First-principles data

* AlVTa [Imma, no. 74]: HSE12s electronic DOS in a window of about ±0.4 eV centered on the Fermi energy 0.586 states/eV per atom
* Cu7Ni2 [P-62m, no. 189], Pd_Cu (13-fold site), doped with 4.76% palladium: HSE06 electronic DOS in a window of about ±0.4 eV centered on the Fermi energy 0.330 states/eV per atom